Simulation summary

Task: estimate the r²SCAN+rVV10 result for C$_{12}$H$_{38}$CuN$_{16}$O$_{12}$ (space group P$\bar{1}$).
Answer: energy separation between the spin-up and spin-down valence band maxima 0.34 eV and CBM offset between the two spin channels 0.68 eV